Simulation summary

CH3 adsorbed on F-precovered Mo(110) with 10.7 F atoms per nm², slab area 1.12 × 10⁻¹⁴ cm² per cell / rev-vdW-DF2 (remark: the layer has a lower arrangement that the search missed) / closest C(ads)–Mo(surf) contact: 2.32 Å / d_C–H of the adsorbed species: 1.11 Å